HSE06 run on Ga5As4Sb in I-4m2, (100) surface, 8.1 Å film finished: computed band gap = 1.35 eV
r²SCAN run on Ba2ThCu2Se5 (010) surface in No. 12, 8.4-Å-thick slab finished: surface energy = 0.66 J/m2
vdW-DF-C09 run on ordered Mg0.25Cd0.75Se in No. 215, Bi_Se, 1/16 substitution (remark: doubtful: it includes the strain energy of another functional's geometry) finished: substitution energy = 3.06 eV
r²SCAN run on YAsO (100) surface in No. 44, 9.8-Å-thick slab (remark: doubtful: the cell's symmetry or starting geometry may have kept it from a lower structure) finished: density of states within about 0.2 eV of the Fermi level = 0.378 states/eV per atom